Calculations on an Hf atom at the coincidence-site interface of the (0001) face of Ru with the Al-terminated (0001) face of α-Al2O3 (most energetically favourable site, 1 impurity atom per 0.76 nm², cell matching 3:1, misorientation 30°, strain on Al2O3 -1.6%/-1.6%) with r2SCAN (remark: an idealized interface, with no sites tried inside the Al2O3; a lower structure may exist; a lower, rearranged form isn't counted) yield a shortest Hf–Ru interatomic distance involving the solute of 2.66 angstrom, a net Bader charge of the Hf solute of 1.65 e and a site volume of the Hf solute from Voronoi tessellation of 14.4 Å³.